Simulation summary

| compound | symmetry | system | method | result | experiment |
|---|---|---|---|---|---|
| orthorhombic Nb₅Ir₇ | Pmm2, No. 25 | - | r2SCAN meta-GGA | lattice constant a 2.825 Å; lattice constant b 13.70 Å; lattice constant c 4.828 Å | - |
| HfSn₂S₂Se₄ | - | sheet | HSE06 hybrid DFT | lattice constant a 3.751 Å; lattice constant b 19.59 Å; height between the outermost atoms 3.193 Å | - |
| GaAl7P4As4 | Cm | - | r2SCAN meta-GGA | lattice constant a 17.17 Å; lattice constant b 3.944 Å; lattice constant c 13.08 Å; β of the conventional cell 128.5 ° | - |
| NiVO4 | Imma | W substituting for V, 1 in 6 | r2SCAN meta-GGA | lattice constant a 5.753 Å; lattice constant b 6.145 Å; lattice constant c 6.739 Å; mean distance from the doped site to its 6 nearest neighbours 1.927 Å; change in volume per atom 1.665 % | - |
| Hf₃AlC₂ MAX phase | - | - | r2SCAN meta-GGA | lattice constant a 3.277 Å; lattice constant c 19.60 Å | a = 3.28, c = 19.66 Å |
| monoclinic Ga₆PSb₅ | Pm, No. 6 | - | r2SCAN meta-GGA | lattice constant a 7.376 Å; lattice constant b 4.260 Å; lattice constant c 10.42 Å | - |
| rhombohedral Ca₂Mg₃Ga | R3̄m, No. 166 | - | r2SCAN meta-GGA | lattice constant a 6.009 Å; lattice constant c 14.79 Å | - |
| cubic Mg₃N₂ | Ia3̄, No. 206 | substitutional germanium on the magnesium site, on 1 of 24 sublattice sites | HSE06 hybrid DFT | lattice constant a 9.950 Å; mean distance from the doped site to its 4 nearest neighbours 2.223 Å; change in volume per atom 0.903 % | - |
| Hf3ZrSe3Te5 | P3m1 | - | r2SCAN+D3(BJ) | lattice constant a 3.895 Å; lattice constant c 26.28 Å | - |
| tetragonal Sc₄AlN₅ | I4/m, No. 87 | - | r2SCAN meta-GGA | lattice constant a 6.989 Å; lattice constant c 4.460 Å | - |
| SnGe11 | P1 | As substituting for Ge (site 9 of 11), 1 in 33 | r2SCAN meta-GGA | lattice constant a 4.079 Å; lattice constant b 8.163 Å; lattice constant c 9.117 Å; mean distance from the doped site to its 4 nearest neighbours 2.547 Å; change in volume per atom 0.843 % | - |
| monoclinic Pb₂SSe | Pm, No. 6 | - | GGA-PBEsol | lattice constant a 6.014 Å; lattice constant b 5.998 Å; lattice constant c 9.511 Å | - |